Calculated properties

the reaction CHNH2* → CNH2* + H* on Mo(111); r2SCAN+rVV10//rev-vdW-DF2 (remark: the same calculation in rev-vdW-DF2 missed its lab check); E_TS − E_IS, with the adsorbed reactant as initial state 0.18 eV
elementary step Rh(CH₂CHCH)(CO)₂* + * → Rh(CO)₂* + CH₂CHCH* on Rh(111); r2SCAN+rVV10//rev-vdW-DF2 (remark: the same calculation in rev-vdW-DF2 missed its lab check; DFT didn't follow the whole path; the slab's lower magnetic state isn't used); E_TS − E_IS, with the adsorbed reactant as initial state 0.66 eV
elementary step Ru(CH₂CHCHCH₂)(CO)* + * → Ru(CO)* + CH₂CHCHCH₂* on Ru(0001); r2SCAN+rVV10//rev-vdW-DF2 (remark: the same calculation in rev-vdW-DF2 missed its lab check); E_TS − E_IS, with the adsorbed reactant as initial state 0.59 eV
dissociation of adsorbed CH₃NH₂ into adsorbed CH₃NH and adsorbed H on the Si-terminated (021) surface of C49-TiSi₂ (indexed with a < c < b); rev-vdW-DF2 (remark: this method missed its lab check); E_TS − E_IS, with the adsorbed reactant as initial state 0.58 eV; apparent activation energy relative to the gas-phase reactant -0.43 eV